PBEsol + Boltzmann transport with a constant mean free path predicts that Ni3Te2 [P21/m] (r2SCAN structure, axes b < a < c) (remark: the same calculation in r2SCAN missed its lab check) has a 295 K Hall concentration (unsigned, from the mean Hall coefficient) of 8.68 ×10²² cm⁻³ and a Hall mobility at 295 K normalized to a 1 nm mean free path of 0.459 cm2/V·s.

HSE06 + Boltzmann transport with a constant mean free path gives ZrIrSn [P-62c] (r2SCAN structure) (remark: the same calculation in r2SCAN missed its lab check; so anisotropic that a polycrystal's value can lie far from the mean) a 295 K Hall concentration (unsigned, from the mean Hall coefficient) of 0.405 ×10²² cm⁻³ and a Hall mobility at 295 K normalized to a 1 nm mean free path of 3.85 cm2/V·s.

r2SCAN + spin-orbit coupling + Boltzmann transport with a constant mean free path predicts that Sc3OsC4 [C2/m] (r2SCAN structure, axes b < c < a) (remark: the same calculation in r2SCAN missed its lab check; may not be converged; so anisotropic that a polycrystal's value can lie far from the mean) has a 295 K Hall concentration (unsigned, from the mean Hall coefficient) of 0.671 ×10²² cm⁻³ and a Hall mobility at 295 K normalized to a 1 nm mean free path of 2.90 cm2/V·s.

PBEsol + Boltzmann transport with a constant mean free path gives Li3In2 [R-3m] (r2SCAN structure) (remark: the same calculation in r2SCAN missed its lab check) a 295 K Hall concentration (unsigned, from the mean Hall coefficient) of 1.79 ×10²² cm⁻³ and a Hall mobility at 295 K normalized to a 1 nm mean free path of 2.05 cm2/V·s.

r2SCAN + Boltzmann transport with a constant mean free path gives Lu5Ge3C [P63/mcm] (r2SCAN structure) (remark: this method missed its lab check; the bands' parts of the mean Hall coefficient nearly cancel, so unequal scattering could change even its sign; so anisotropic that a polycrystal's value can lie far from the mean) a 295 K Hall concentration (unsigned, from the mean Hall coefficient) of 2.58 ×10²² cm⁻³ and a Hall mobility at 295 K normalized to a 1 nm mean free path of 0.888 cm2/V·s.

HSE06 + Boltzmann transport with a constant mean free path predicts that θ-CuGa2 [P4/mmm] (r2SCAN structure) (remark: the same calculation in r2SCAN missed its lab check) has a 295 K Hall concentration (unsigned, from the mean Hall coefficient) of 59.7 ×10²² cm⁻³ and a Hall mobility at 295 K normalized to a 1 nm mean free path of 0.104 cm2/V·s.

r2SCAN + spin-orbit coupling + Boltzmann transport with a constant mean free path gives Li13Sn5 [P-3m1] (r2SCAN structure) (remark: the same calculation in r2SCAN missed its lab check; so anisotropic that a polycrystal's value can lie far from the mean) a 295 K Hall concentration (unsigned, from the mean Hall coefficient) of 1.53 ×10²² cm⁻³ and a Hall mobility at 295 K normalized to a 1 nm mean free path of 1.58 cm2/V·s.

PBEsol + Boltzmann transport with a constant mean free path gives ZrBeSi [P63/mmc] (r2SCAN structure) (remark: the same calculation in r2SCAN missed its lab check) a 295 K Hall concentration (unsigned, from the mean Hall coefficient) of 0.567 ×10²² cm⁻³ and a Hall mobility at 295 K normalized to a 1 nm mean free path of 2.67 cm2/V·s.

PBEsol + Boltzmann transport with a constant mean free path predicts that Y3Ni6Ga2 [Im-3m] (r2SCAN structure) (remark: the same calculation in r2SCAN missed its lab check) has a 295 K Hall concentration (unsigned, from the mean Hall coefficient) of 4.14 ×10²² cm⁻³ and a Hall mobility at 295 K normalized to a 1 nm mean free path of 0.628 cm2/V·s.

LAK + Boltzmann transport with a constant mean free path gives LiRhGa2 [Fm-3m] (r2SCAN structure) (remark: the same calculation in r2SCAN missed its lab check) a 295 K Hall concentration (unsigned, from the mean Hall coefficient) of 9.70 ×10²² cm⁻³ and a Hall mobility at 295 K normalized to a 1 nm mean free path of 0.780 cm2/V·s.

r2SCAN + spin-orbit coupling + Boltzmann transport with a constant mean free path gives hexagonal tungsten monocarbide [P-6m2] (r2SCAN structure) (remark: the same calculation in r2SCAN missed its lab check) a 295 K Hall concentration (unsigned, from the mean Hall coefficient) of 0.501 ×10²² cm⁻³ and a Hall mobility at 295 K normalized to a 1 nm mean free path of 3.95 cm2/V·s.

r2SCAN + Boltzmann transport with a constant mean free path gives Li2AgSn2 [I41/amd] (r2SCAN structure) (remark: this method missed its lab check) a 295 K Hall concentration (unsigned, from the mean Hall coefficient) of 0.856 ×10²² cm⁻³ and a Hall mobility at 295 K normalized to a 1 nm mean free path of 3.30 cm2/V·s.

r2SCAN + Boltzmann transport with a constant mean free path predicts that LaNi9Si2 [I41/amd] (r2SCAN structure) (remark: this method missed its lab check; the bands' parts of the mean Hall coefficient nearly cancel, so unequal scattering could change even its sign; so anisotropic that a polycrystal's value can lie far from the mean) has a 295 K Hall concentration (unsigned, from the mean Hall coefficient) of 15.3 ×10²² cm⁻³ and a Hall mobility at 295 K normalized to a 1 nm mean free path of 0.214 cm2/V·s.

PBEsol + Boltzmann transport with a constant mean free path predicts that elemental iodine (I) [Immm] (r2SCAN structure, axes a < b < c) (remark: the same calculation in r2SCAN missed its lab check; without dispersion, so weakly bound layers or chains may lie too far apart; the lattice has imaginary phonons at 295 K in one or more functionals; so anisotropic that a polycrystal's value can lie far from the mean; numerically unsure, as it hardly conducts in one direction) has a 295 K Hall concentration (unsigned, from the mean Hall coefficient) of 0.839 ×10²² cm⁻³.

r2SCAN + spin-orbit coupling + Boltzmann transport with a constant mean free path predicts that La2Pd2Pb [P4/mbm] (r2SCAN structure) (remark: the same calculation in r2SCAN missed its lab check; the mean Hall coefficient's sign depends on the scattering that is assumed) has a 295 K Hall concentration (unsigned, from the mean Hall coefficient) of 22.1 ×10²² cm⁻³ and a Hall mobility at 295 K normalized to a 1 nm mean free path of 0.131 cm2/V·s.

r2SCAN + Boltzmann transport with a constant mean free path gives Zr2Ni3Si4 [Cmce] (r2SCAN structure, axes a < c < b) (remark: this method missed its lab check; so anisotropic that a polycrystal's value can lie far from the mean) a 295 K Hall concentration (unsigned, from the mean Hall coefficient) of 2.03 ×10²² cm⁻³ and a Hall mobility at 295 K normalized to a 1 nm mean free path of 1.48 cm2/V·s.

r2SCAN + Boltzmann transport with a constant mean free path gives Sc5Ge3 [P63/mcm] (r2SCAN structure) (remark: this method missed its lab check) a 295 K Hall concentration (unsigned, from the mean Hall coefficient) of 0.994 ×10²² cm⁻³ and a Hall mobility at 295 K normalized to a 1 nm mean free path of 1.78 cm2/V·s.

r2SCAN + spin-orbit coupling + Boltzmann transport with a constant mean free path gives ZrRhGa [P-62m] (r2SCAN structure) (remark: the same calculation in r2SCAN missed its lab check; so anisotropic that a polycrystal's value can lie far from the mean) a 295 K Hall concentration (unsigned, from the mean Hall coefficient) of 6.54 ×10²² cm⁻³ and a Hall mobility at 295 K normalized to a 1 nm mean free path of 0.524 cm2/V·s.

LAK + Boltzmann transport with a constant mean free path predicts that MoP4 [C2/c] (r2SCAN structure, axes a < c < b) (remark: the same calculation in r2SCAN missed its lab check; its Fermi surface is small, so slight doping could change this greatly) has a 295 K Hall concentration (unsigned, from the mean Hall coefficient) of 0.0538 ×10²² cm⁻³ and a Hall mobility at 295 K normalized to a 1 nm mean free path of 3.29 cm2/V·s.

HSE06 + Boltzmann transport with a constant mean free path gives Ca2Pt2Cd [Immm] (r2SCAN structure, axes a < b < c) (remark: the same calculation in r2SCAN missed its lab check) a 295 K Hall concentration (unsigned, from the mean Hall coefficient) of 4.12 ×10²² cm⁻³ and a Hall mobility at 295 K normalized to a 1 nm mean free path of 1.04 cm2/V·s.

r2SCAN + spin-orbit coupling + Boltzmann transport with a constant mean free path gives Zr2Ir [I4/mcm] (r2SCAN structure) (remark: the same calculation in r2SCAN missed its lab check; the lattice has imaginary phonons at 295 K in one or more functionals; the mean Hall coefficient's sign depends on the scattering that is assumed) a 295 K Hall concentration (unsigned, from the mean Hall coefficient) of 4.46 ×10²² cm⁻³ and a Hall mobility at 295 K normalized to a 1 nm mean free path of 0.914 cm2/V·s.

r2SCAN + spin-orbit coupling + Boltzmann transport with a constant mean free path predicts that LaNi2In [Pmma] (r2SCAN structure, axes b < a < c) (remark: the same calculation in r2SCAN missed its lab check) has a 295 K Hall concentration (unsigned, from the mean Hall coefficient) of 14.7 ×10²² cm⁻³ and a Hall mobility at 295 K normalized to a 1 nm mean free path of 0.238 cm2/V·s.

r2SCAN + Boltzmann transport with a constant mean free path gives ReGa3 [P42/mnm] (r2SCAN structure) (remark: this method missed its lab check; the bands' parts of the mean Hall coefficient nearly cancel, so unequal scattering could change even its sign) a 295 K Hall concentration (unsigned, from the mean Hall coefficient) of 1.88 ×10²² cm⁻³ and a Hall mobility at 295 K normalized to a 1 nm mean free path of 1.05 cm2/V·s.

PBEsol + Boltzmann transport with a constant mean free path predicts that SrHg [Pm-3m] (r2SCAN structure) (remark: the same calculation in r2SCAN missed its lab check) has a 295 K Hall concentration (unsigned, from the mean Hall coefficient) of 10.9 ×10²² cm⁻³ and a Hall mobility at 295 K normalized to a 1 nm mean free path of 0.391 cm2/V·s.